Computed values

Sr2Ga2Ge in C2/m, neutral Sr interstitial, 30-atom cell
functional: DFT (PBEsol)
density of states within about 0.4 eV of the Fermi level: 0.384 states/eV per atom

Cr (elemental chromium) in Pm-3n, Mn on a lattice site (MnCr) (14-fold site), 1 in 32
functional: DFT (PBEsol)
density of states within about 0.4 eV of the Fermi level: 0.862 states/eV per atom